Simulation summary

When C7N2S2F5 (C2/c) is calculated with r2SCAN+rVV10, the crystal lattice energy is 116.9 kJ mol⁻¹.

We ran r2SCAN+rVV10 on As4S6 (Fd-3m) and found that its crystal lattice energy is 94.9 kJ mol⁻¹.

We ran r2SCAN+rVV10 on cubic N2O4 and found that its crystal lattice energy is 54.7 kJ mol⁻¹ and its lattice energy without dispersion correction is 27.4 kJ mol⁻¹.